Calculated properties

* V3IrGaTe8 (R3m): SevenNet-0 (machine-learned potential) volume per atom 24.7 Å^3/atom
* C12H4N4S3 (Pna21, No. 33), at 1.5 GPa: rVV10 lowest zone-center optical phonon frequency (negative if imaginary) 26.82 cm-1
* In4AlN4As (I-4m2, No. 119): DFT (r2SCAN) theoretical energy band gap 0.00 eV
* Fe9Al2Ga (C2/c, No. 15): HSEsol (remark: doubtful: the cells may be in different spin or electronic states, so their differences needn't come from the stated change) density of electronic states g(E) within roughly 0.4 eV on either side of the Fermi level 0.380 states/eV per atom, spin polarization near EF -39.91 %, maximum local spin moment 2.934 μB
* C5H12Cl2N4OZn (P-1, No. 2): rVV10 theoretical Eg^dir 4.283 eV
* Ba2SrI6 (P-62m, No. 189): hybrid DFT (HSE06) volume per atom 40.8 Å^3/atom
* Al5N3Sb2 (I4/mmm, No. 139): DFT (PBEsol) theoretical energy band gap 0.00 eV
* Hf6Co4Cu5Au (Amm2, No. 38), -2.4% uniaxial strain along [001], other dimensions held: DFT (r2SCAN) density of electronic states g(E) within roughly 0.4 eV on either side of the Fermi level 0.688 states/eV per atom, E_strained − E_unstrained 6.356 meV/atom, uniaxial normal stress (compression negative) -5.461 GPa
* WAl8 (I4/mmm, No. 139), +1% biaxial strain in the (001) plane: rev-vdW-DF2 density of electronic states g(E) within roughly 0.2 eV on either side of the Fermi level 0.485 states/eV per atom
* Ag2MnTeO6 (R3): hybrid DFT (HSE06) optical absorption threshold at 10 per micron 3.008 eV, reflectivity R(λ = 589 nm) 17.70 %, real part of the complex refractive index at 589 nm 2.453, optical extinction coefficient at a wavelength of 589 nm 0.000, real part of the complex refractive index at 193 nm 1.915, optical extinction coefficient at a wavelength of 193 nm 1.016
* Pb2H7NS (Cc, No. 9): evGW0@r²SCAN theoretical Eg^dir 2.978 eV
* metacinnabar (HgS), -1.2% uniaxial strain along [111]: DFT (r2SCAN) cell length a 5.930 Å, density 7.412 g cm⁻³, mean NN distance 2.567 Å, distance from sulfur to the closest atom in its first coordination shell 2.567 Å, first-shell S bond distance (max.) 2.571 Å, mean transverse normal strain 0.389 %; vs measured: unstrained HgS (sphalerite, F-43m): density = 7.712 g/cm³ (298 K, X-ray density); unstrained HgS (zinc blende, F-43m): a = 5.851 Å (298 K)
* In3GaP3Sb (Cm), +1.5% uniaxial strain along [010]: PET-OMAD-S (machine-learned potential) volume per atom 26.1 Å^3/atom
* C16H4F6P2Se2 (P-1, No. 2), at 1.5 GPa: r²SCAN+D3(BJ) volume per atom 11.6 Å^3/atom
* Zn7S5SeTe (R3m, No. 160): DFT (PBEsol) volume per atom 20.8 Å^3/atom
* Ga2ZrO5 (Cmcm, No. 63): SevenNet-l3i5 (machine-learned potential) (remark: without LO-TO splitting) highest-frequency Γ mode without LO–TO splitting 754 cm-1
* Ca2In (Pnma, No. 62), -1% biaxial strain in the (001) plane: DFT (r2SCAN) density of electronic states g(E) within roughly 0.4 eV on either side of the Fermi level 0.722 states/eV per atom, E_strained − E_unstrained 1.482 meV/atom, average of the two in-plane principal stresses (tension taken as positive) -0.646 GPa
* chalcopyrite CdGeAs2 (I-42d, No. 122): HSE12 volume per atom 25.0 Å^3/atom
* C4H7I2NS2 (Cc, No. 9), +1.6% uniaxial strain along [010]: DFT (r2SCAN) lowest zone-center optical phonon frequency (negative if imaginary) 24.18 cm-1, average ε∞ 3.572, long-wavelength refractive index n∞ averaged over polarisation directions 1.890
* LaRh2Ga2 (P4/nmm, No. 129): hybrid DFT (HSE06) E_form -1.00 eV/atom
* Cu10AlIn (P-62m, No. 189): rMS-RPBEl density of electronic states g(E) within roughly 0.4 eV on either side of the Fermi level 0.280 states/eV per atom
* NaCaAs (F-43m, No. 216): hybrid DFT (HSE06) conduction-band effective mass 0.19 mₑ
* Hf3NbCN2 (Imm2, No. 44), -1% uniaxial strain along [001]: DFT (r2SCAN) density of electronic states g(E) within roughly 0.2 eV on either side of the Fermi level 0.424 states/eV per atom, E_strained − E_unstrained 1.741 meV/atom, uniaxial normal stress (compression negative) -4.012 GPa
* La2Fe2SiGe3 (Pm, No. 6): HISS density of electronic states g(E) within roughly 0.4 eV on either side of the Fermi level 0.341 states/eV per atom